SrRuO3 (SRO) [P6_3mc, No. 186]
functional: r²SCAN
density of states effective mass for electrons: 2.6 m_e
effective density of states in the conduction band at room temperature: 1e+20 cm⁻³
E(next same-spin CB) − E(lowest CB): 0.03 eV
hole effective mass mp*: 2.2 m_e
hole density-of-states effective mass: 4.8 m_e
effective valence band density of states (300 K): 2.6e+20 cm⁻³

Cu2GeTe4Tl2 [Fmm2, No. 42]
functional: r2SCAN+rVV10
wavelength at the reflectance minimum: 500 nm
R_min at the reflectivity dip: 39 %

K2SnSe3 [P-1]
functional: r2SCAN+rVV10
EFG Vzz (Sn): -11.8 ×10²¹ V/m²
tin electric field gradient (EFG) asymmetry parameter: 0.99

Na2LiGaI4 [P2/m]
functional: r2SCAN+rVV10
Bader partial charge averaged over Na sites: 0.86 e
Bader partial charge averaged over Li sites: 0.92 e
Bader partial charge averaged over Ga sites: 0.55 e
Bader partial charge averaged over I sites: -0.80 e